a 6-atom Al cluster on monolayer 1T-PtSe2, unreacted with the surface; PBEsol (remark: the same calculation in r2SCAN+rVV10 missed its lab check; a larger cell may hold a lower, longer shape; rests on an intact structure that is metastable against reacting with the surface); energy of the heaped or upright form less the flat-lying form: -0.45 eV
gas-phase dissociative ionization e⁻ + Te(iPr)Cl → TeCl⁺ + iPr + 2 e⁻; r²SCAN-D4//ωB97X-D3(BJ) (remark: not checked against measurements); thermochemical threshold energy at 0 K: 10.66 eV
a-AlOF, reaction Al* + 3 F* + 2 PMe3(g) → Al vacancy + AlF3(PMe3)2(g) at a top Al atom (originally bonded to 4 F and 2 O), on a reconstructed surface, cell area 1.39 nm²; r²SCAN+rVV10 (remark: not checked against measurements; one site of one small amorphous model); overall reaction energy per atom removed: 3.25 eV
1T-Nb2CS2 (P-3m1), cell and coordinates from the r²SCAN meta-GGA; LAK (remark: without dispersion, so weakly bound layers or chains may lie too far apart); product ρλ of resistivity and mean free path (constant mean free path, along a): 13.3 ×10⁻¹⁶ Ω m²; product ρλ of resistivity and mean free path (constant mean free path, along c): 308 ×10⁻¹⁶ Ω m²; product ρλ of resistivity and mean free path (constant mean free path, from the conductivity's mean over directions): 19.5 ×10⁻¹⁶ Ω m²
gaseous BiOF, name: fluorooxobismuth; ωB97M-V without VV10//ωB97X-D3(BJ) (remark: not checked against measurements); mean static electronic polarizability: 6.23 Å³
gas-phase reaction GeMe3(OEt) → GeMe3 + OEt; CCSD(T)//PBE0-D3(BJ) (remark: not checked against measurements); bond dissociation enthalpy at 298 K: 401.7 kJ/mol
gas-phase DEA pathway of TeO2(OH)2 with TeO2(OH)⁻ as the ionic fragment and OH as the neutral fragment; ωB97M-V//ωB97X-D3(BJ) (remark: not checked against measurements); thermochemical threshold energy at 0 K: -1.30 eV
hydrolysis of the Si–Cl bond of SiCl(OH)2-Cl in water, associative mechanism, in pure water, 3 extra water molecules treated explicitly; LC-ωPBE-D3(BJ)/SMD//B3LYP-D4 (remark: this method missed its lab check); Gibbs energy of the reactant complex relative to the separated reactants (25 °C): 6.3 kJ/mol; Gibbs energy of the first transition state relative to the separated reactants (Si-O forms, 25 °C): 40.3 kJ/mol; Gibbs energy of the intermediate relative to the separated reactants (adduct, 25 °C): 21.2 kJ/mol; Gibbs energy of the product complex relative to the separated reactants (25 °C): -23.9 kJ/mol
InGaZnO4 (amorphous, low density, 5.24 g/cm³), O atom (bonded to 2 In and 2 Zn; 3.01 Å from the defect) at an O vacancy holding two H (charge 0; as two H on metals; the missing O was bonded to 1 In, 1 Ga and 1 Zn; nearest metals Ga at 1.7 Å, Zn at 1.8 Å, In at 2.7 Å, Zn at 2.8 Å and In at 3.5 Å); HSE06 on r²SCAN geometries (remark: such values missed their lab check; a learned potential made the glass); quadrupole coupling C_Q of ¹⁷O: 3.36 MHz
bare monoclinic HfO2(-111), Al atom (bonded to 2 C and Cl, and to O of the surface) of intact adsorbed AlMe2Cl, coverage 0.76 per nm²; HSE06 ΔSCF on r²SCAN+rVV10 geometries (remark: not checked against measurements); core-level Al 2p3/2 binding-energy shift (relative to Al bonded to 2 C and Cl in gaseous AlMe2Cl): -2.03 eV
second intermediate in the aqueous cleavage of the Si-N bond of SiF3-NHSiH3 (a cluster model of silicon nitride) by two HF, 3 further explicit waters, etchant at 1 mol/L, its parts already together, associative path; at this point: adduct; ωB97M-V/SMD//B3LYP-D4; Si-N Wiberg bond order (bond to the leaving group): 0.49; intrinsic atomic orbital charge on the central Si: 2.06 e; intrinsic atomic orbital charge on the leaving N: -0.97 e
reaction C6H6* → cyclo[CCHCHCHCHCH]* + H* on Si-terminated C49-TiSi2(021) (axes a < c < b); harmonic transition-state theory on RPBE//rev-vdW-DF2 (remark: the reactant is unbound in this method, so this means little); log10 of the forward rate constant in s⁻¹ (200 °C): -1.9; log10 of the forward rate constant in s⁻¹ (300 °C): 0.6; log10 of the forward rate constant in s⁻¹ (400 °C): 2.3